La₃Ru₂ (R-3c, no. 167), neutral interstitial argon atom, 30 atoms/cell by r²SCAN (remark: doubtful: the cells may differ in a second way, such as a distortion that only some of them made, so their differences needn't come from the stated change) -> largest host-atom relaxation distance 0.438 Å
MoCuAl₂ (Cmmm, no. 65), neutral interstitial nitrogen atom, 32 atoms/cell by r²SCAN -> largest host-atom relaxation distance 0.210 Å
Zn₆STe₅ (Pm, no. 6), neutral zinc self-interstitial, 24 atoms/cell by r²SCAN -> largest host-atom relaxation distance 0.086 Å
ScPtZn (Cmcm, no. 63), neutral zinc self-interstitial, 36 atoms/cell by r²SCAN -> largest host-atom relaxation distance 1.120 Å